* substrate-free ZrO$_{2}$ film with a thickness of 8 cation layers, cut parallel to the (100) plane of the polar Pca21 crystal, polar axis [001], H$_{2}$O-covered surfaces (2 H$_{2}$O/26 Å² each): one-shot HSE06 on r2SCAN+rVV10 orbitals and geometries (remark: not checked against measurements; sensitive to the arrangement of H) change in ionisation energy from the bare film (from the bulk band edge, mean of both faces) -1.50 eV
* m-HfO$_{2}$ ($\bar{1}$01) slab in vacuum (P21/c, 8 cation layers), H$_{2}$O adsorbed on both faces, 1 per 35 Å² on each: one-shot HSE06 on r2SCAN+rVV10 orbitals and geometries (remark: not checked against measurements; sensitive to the arrangement of H) change in ionisation energy from the bare film (from the bulk band edge, mean of both faces) -0.06 eV